Q: What does DFT-r2SCAN give for monoclinic Cu2HgPbSe2Te2 (C2, #5) (-3% uniaxial deformation along [001])?
A: The longest Te–X distance (X = first-shell neighbor) is 2.916 Å and the ⟨ε⊥⟩ is 1.230 %.

Task: estimate the DFT-r2SCAN result for monoclinic Ga2As2Se3Te3 (P2/m, #10) (+1% uniaxial deformation along [010]).
Answer: longest Te–X distance (X = first-shell neighbor) 2.917 Å and ⟨ε⊥⟩ -0.373 %